- orthorhombic Pd5In2Ge (Pbam, orthorhombic), (100) slab, film thickness 14.0 Å: HSE06 (remark: doubtful: it includes the strain energy of another functional's geometry) surface energy 1.0 J/m²
- tetragonal YScSb (P4/nmm, tetragonal): MACE-MPA-0 (machine-learned potential) bulk modulus 71 GPa
- hexagonal Mg3Rh2NiIn3 (P-62m, hexagonal): SevenNet-l3i5 (machine-learned potential) (remark: without LO-TO splitting) top optical phonon 226 cm⁻¹
- Au3Cu13 (Amm2): BEEF-vdW density of states within about 0.4 eV of the Fermi level 0.286 states/eV per atom